DFT results

When TiCp2 adsorbed on Al-terminated Al3Ti(110) is calculated with RPBE//rev-vdW-DF2 (remark: the same calculation in rev-vdW-DF2 missed its lab check; a bond is so stretched that an adsorbate may be little more than its pieces; some starts fell apart, so it may be short-lived), the ΔE_f (vs. Ti(s), CH₄(g), H₂(g)) is 12.20 eV.

We ran RPBE//rev-vdW-DF2 on CH2NCH adsorbed on Si-terminated tetragonal WSi2(112) (remark: the same calculation in rev-vdW-DF2 missed its lab check) and found that its formation energy referenced to gas-phase CH₄, NH₃ and H₂ is 3.25 eV.

When O adatom on Ir(111) already carrying 2.9 CH₂CHCH₂ species/nm² (cell cross-section 1.03 nm^2) is calculated with rev-vdW-DF2 (remark: this method missed its lab check on clean surfaces), the energy of formation from H₂O(g) and H₂(g) is 0.34 eV and the shift in adsorption energy vs. the clean surface (positive if weaker) is -0.10 eV.

When SiF₂CH₃* on Ni/Si-terminated NiSi(111) is calculated with RPBE//rev-vdW-DF2 (remark: the same calculation in rev-vdW-DF2 missed its lab check), the reaction energy of formation from gaseous CH₄, SiH₄, HF and H₂ is -2.43 eV.

We ran rev-vdW-DF2 on MoH* on Si-terminated t-MoSi₂(112) (remark: this method missed its lab check) and found that its E_form (ref. Mo(s), H₂(g)) is 0.28 eV.

We ran r²SCAN+rVV10//rev-vdW-DF2 on CF on Ru(0001) (remark: the same calculation in rev-vdW-DF2 missed its lab check) and found that its formation energy referenced to gas-phase CH₄, HF and H₂ is 1.12 eV.

When Al(CH₃)₃I on Mo(110) is calculated with rev-vdW-DF2 (remark: this method missed its lab check; an adsorbate has partly split; a pose with a barely broken bond is lower; some starts fell apart, so it may be short-lived), the formation energy taking Al(s), CH₄(g), HI(g) and H₂(g) as the reference states is -1.26 eV.

When CH₃C(CH)N on Co(0001) is calculated with r²SCAN+rVV10//rev-vdW-DF2 (remark: the same calculation in rev-vdW-DF2 missed its lab check), the formation energy referenced to gas-phase CH₄, NH₃ and H₂ is 3.21 eV.

We ran rev-vdW-DF2 on AlH₃F on Rh(111) (remark: this method missed its lab check) and found that its ΔE_f (vs. Al(s), HF(g), H₂(g)) is -4.46 eV.

When Ti(HBr)(NH)* on N/Ti-terminated TiN(100) is calculated with optB88-vdW//rev-vdW-DF2 (remark: the same calculation in rev-vdW-DF2 missed its lab check), the formation energy taking Ti(s), HBr(g), NH₃(g) and H₂(g) as the reference states is -0.23 eV.

We ran optB88-vdW//rev-vdW-DF2 on HfN(100) slab with Hf/N termination carrying adsorbed Hf(HN(CH₃)₂)(NH₂) (remark: the same calculation in rev-vdW-DF2 missed its lab check; the program warned about an electronic state) and found that its formation energy taking Hf(s), CH₄(g), NH₃(g) and H₂(g) as the reference states is 0.47 eV.

When N on O's site in amorphous Ga-Zn oxide (Ga:Zn = 1:5) (mean over sites, Fermi level at the conduction band minimum, against ½N2 and ½O2) is calculated with HISS (remark: a learned potential made the glass; not checked against measurements, and a related check on crystals missed), the energy required to form the defect in charge state +1 is 6.48 eV and the energy required to form the defect in charge state -1 is 3.49 eV.

We ran RPBE//rev-vdW-DF2 on Al(C2H5)Cp adsorbed on Al-terminated Al3Ta(110) (remark: the same calculation in rev-vdW-DF2 missed its lab check) and found that its ΔE_f (vs. Al(s), CH₄(g), H₂(g)) is 8.11 eV.

We ran HSE06 on one added water molecule (whole or as two hydroxyls) in amorphous InGaZnO4 (at a site beside a void where it rests at charge 0 as two hydroxyls, with O bonded to Zn at 2.03 Å, Zn at 2.20 Å, In at 2.29 Å, and O bonded to In at 2.18 Å, In at 2.19 Å, Fermi level at the conduction band minimum, against water vapour) (remark: a learned potential made the glass; not checked against measurements, and a related check on crystals missed; without dispersion; one site in one model) and found that its energy required to form the defect in charge state 0 is -1.17 eV.

When CH₃CHCH on W(110) is calculated with rev-vdW-DF2 (remark: this method missed its lab check; some starts fell apart, so it may be short-lived), the energy of formation from CH₄(g) and H₂(g) is 1.05 eV.

When F interstitial in an amorphous Ga-Zn mixed oxide (Ga:Zn = 1:2 by moles of metal) (site where it relaxes to a fluoride ion in the -1 charge state, d(F–Ga) = 1.95 Å, d(F–Zn) = 2.09, 2.41 Å, E_F = E_C, μ_F = ½E(F₂)) is calculated with HISS (remark: a learned potential made the glass; not checked against measurements; one site in one model), the energy required to form the defect in charge state -1 is -4.38 eV.

When cyclo[C(CH₂CH₃)CH₂CH₂CH₂CH₂] on Ru/Si-terminated CsCl-type RuSi(110) is calculated with RPBE//rev-vdW-DF2 (remark: the same calculation in rev-vdW-DF2 missed its lab check), the energy of formation from CH₄(g) and H₂(g) is 7.24 eV.

When CH3CH(CH2)CH3 adsorbed on Al-terminated θ-CuAl2(001) is calculated with RPBE//rev-vdW-DF2 (remark: the same calculation in rev-vdW-DF2 missed its lab check), the energy of formation from CH₄(g) and H₂(g) is 2.99 eV.

When missing O atom near the interface of amorphous HfO₂ with amorphous SiO₂ (2.7 Å into the amorphous HfO₂ from interface 1, site bonded to 3 Hf, E_F at the VBM of amorphous HfO₂, vs. O₂ molecules) is calculated with HISS (remark: one site in one model; includes a wider rearrangement of the stack; not converged with the cell's size; a lower structure may be missing; not checked against measurements), the formation energy of the +2 charge state is -2.71 eV.

When H interstitial in an amorphous In-Zn mixed oxide (In:Zn = 1:3 by moles of metal) (average over sites, Fermi energy at the conduction band bottom, with respect to ½H₂) is calculated with r2SCAN (remark: a learned potential made the glass; not checked against measurements), the energy required to form the defect in charge state +1 is -1.02 eV.

We ran DD-PBE0 on a single N-for-O substitution in an amorphous oxide with cation composition In:Ga:Zn = 3:1:2 (E_F = E_C, relative to ½N₂ and ½O₂, O site with In neighbors at 2.08, 2.16, 2.20 and 2.28 Å in the pristine host) (remark: a learned potential made the glass; not checked against measurements, and a related check on crystals missed; a single hole may be bound too weakly; one site in one model) and found that its energy required to form the defect in charge state 0 is 4.90 eV.

When V_O in amorphous In-Ga-O (In:Ga = 2:1 at. ratio) (average over sites, Fermi energy at the conduction band bottom, with respect to ½O₂) is calculated with HSE06 (remark: a learned potential made the glass; not checked against measurements; some of its traps are shallow in r2SCAN, and may ionise in a larger cell), the energy required to form the defect in charge state 0 is 3.50 eV.

When missing O atom near the interface of amorphous Al₂O₃ with amorphous SiO₂ (5.4 Å into the amorphous Al₂O₃ from interface 2, site bonded to 2 Al, E_F at the VBM of amorphous Al₂O₃, vs. O₂ molecules) is calculated with HISS (remark: one site in one model; a nearby site is lower; a lower state of another sort isn't counted; includes a wider rearrangement of the stack; not converged with the cell's size; a lower structure may be missing; not checked against measurements), the formation energy of the +2 charge state is -3.98 eV.

When Cl_O in amorphous In-Ga oxide (In:Ga = 1:1) (O site, original bond lengths 2.02 Å (Ga) and 2.09, 2.17, 2.33 Å (In), Fermi energy at the CBM, relative to ½Cl₂ and ½O₂) is calculated with HSE06 (remark: a learned potential made the glass; not checked against measurements; one site in one model), the energy required to form the defect in charge state +1 is 2.49 eV.

We ran HISS on interstitial C near the interfaces of SiO₂ on 4H-SiC(0001) and (000-1) (0.5 Å into the 4H-SiC from interface 1, the Si face, (0001), of 4H-SiC against SiO2, bonded to 2 C + 1 Si at charge +2, bonded to 1 C + 3 Si at charge -2, Fermi level at the VBM of 4H-SiC, against graphite) (remark: one site in one model; a lower state of another sort isn't counted; not checked against measurements) and found that its formation energy of the -1 charge state is 7.90 eV.

We ran HISS on interstitial F in amorphous In-Ga-Zn oxide (In:Ga:Zn = 2:3:1) (at a site where it rests at charge -1 as a fluoride ion, with F bonded to In at 2.21 Å, In at 2.23 Å, In at 2.44 Å, In at 2.46 Å, Fermi level at the conduction band minimum, against ½F2) (remark: a learned potential made the glass; not checked against measurements; one site in one model) and found that its energy required to form the defect in charge state -1 is -3.50 eV.

We ran rev-vdW-DF2 on Ta(NH2)Cp(CO) adsorbed on N-terminated ε-TaN(10-11) (remark: this method missed its lab check) and found that its energy of formation from Ta(s), CH₄(g), H₂O(g), NH₃(g) and H₂(g) is 2.35 eV.

We ran DD-PBE0 on F_O in amorphous In-Ga oxide (In:Ga = 1:2) (O site originally coordinated by two Ga (1.94, 1.97 Å) and one In (2.19 Å), Fermi level at the CBM, referenced to ½F₂ and ½O₂) (remark: a learned potential made the glass; not checked against measurements; one site in one model) and found that its energy required to form the defect in charge state +1 is -0.85 eV.

When a single N-for-O substitution in an amorphous oxide with cation composition In:Ga:Zn = 1:2:1 (replacing O that had bonds to Ga (1.88 Å), Zn (2.03 and 2.12 Å) and In (2.32 Å), n-type limit (E_F at CBM), ½N₂ and ½O₂ reservoirs) is calculated with DD-PBE0 (remark: a learned potential made the glass; not checked against measurements, and a related check on crystals missed; one site in one model), the energy required to form the defect in charge state +1 is 6.48 eV and the energy required to form the defect in charge state -1 is 2.74 eV.

We ran HSE06 on H interstitial near the o-Hf₀.₅Zr₀.₅O₂(100)/a-SiO₂ interface (4.0 Å into the orthorhombic Hf0.5Zr0.5O2 from interface 2, bonded to 1 O at charge +1, bonded to 2 Hf + 1 Zr at charge -1, Fermi level at the VBM of orthorhombic Hf0.5Zr0.5O2, against H2 molecules) (remark: one site in one model; the H stays a proton, with its electrons on the stack's own atoms; not checked against measurements) and found that its formation energy of the 0 charge state is 2.24 eV.

We ran RPBE//rev-vdW-DF2 on CH₃NH on Ni(111) (remark: the same calculation in rev-vdW-DF2 missed its lab check) and found that its formation energy referenced to gas-phase CH₄, NH₃ and H₂ is 1.34 eV.

We ran HSE06 (relaxed in HSE06) on amorphous Ga₂O₃ with one added water molecule (intact or forming two hydroxyl groups) (at a site beside a void where it rests at charge 0 as two hydroxyls, with O bonded to Ga at 1.90 Å, Ga at 1.97 Å, and O bonded to Ga at 1.91 Å, Ga at 2.02 Å, Fermi level at the conduction band minimum, against water vapour) (remark: a learned potential made the glass; not checked against measurements, and a related check on crystals missed; without dispersion; one site in one model) and found that its energy required to form the defect in charge state 0 is -0.47 eV.